DFT (r2SCAN) gives the (103) surface of tetragonal Bi₂Ba₃O₇ (I4/mmm, tetragonal) (outermost layer half a plane of Ba, subsurface O) a work function of 2.7 eV.

DFT (r2SCAN) gives the (011) surface of orthorhombic dimolybdenum nitride (Pmmn, orthorhombic) (outermost layer N (out of MoN), subsurface Mo (out of MoN) and Mo) a work function of 5.1 eV. As measured, Mo2N (phase not stated) has a work function of 5.33 eV.

DFT (r2SCAN) predicts that the (001) surface of tetragonal GaMg₃Sc₄ (P4/mmm, tetragonal) (outermost layer Mg, subsurface Sc and Mg) has a work function of 3.4 eV.

DFT (r2SCAN) predicts that the (100) surface of L12 Ir₃Ti (Pm3̄m, cubic) (outermost layer 2 Ir, subsurface TiIr) has a work function of 5.0 eV.

DFT (r2SCAN) gives the (110) surface of cubic AgCu₄Ho (F4̄3m, cubic) (outermost layer half a plane of Cu, subsurface HoCu₂Ag) a work function of 4.2 eV.

DFT (r2SCAN) predicts that the (210) surface of Ti3AlC4 (Pm-3m) (ending in half a plane of Ti2C2 over TiAlC2) has a work function of 4.5 eV.

DFT (r2SCAN) gives the (0001) surface of trigonal Sn₅Li₁₃ (P3̄m1, trigonal) (outermost layer half a plane of Li, subsurface Li and Sn) a work function of 2.5 eV.

DFT (r2SCAN) predicts that the (010) surface of orthorhombic BiPd₃ (Pmma, orthorhombic) (outermost layer PdBi, subsurface 2 Pd) has a work function of 4.2 eV.

DFT (r2SCAN) predicts that the (111) surface of C15 W₂Zr (outermost layer W, subsurface Zr) has a work function of 3.2 eV.

DFT (r2SCAN) predicts that the (101) surface of tetragonal Pd₂NdSi₂ (I4/mmm, tetragonal) (outermost layer half a plane of Nd, subsurface Pd) has a work function of 2.9 eV.

DFT (r2SCAN) gives the (110) surface of half-Heusler PtMgSb (outermost layer PtMgSb, subsurface PtMgSb) a work function of 4.4 eV.

DFT (r2SCAN) predicts that the (001) surface of orthorhombic Hf₃C₂N (Immm, orthorhombic) (outermost layer half a plane of HfN, subsurface HfC) has a work function of 2.4 eV.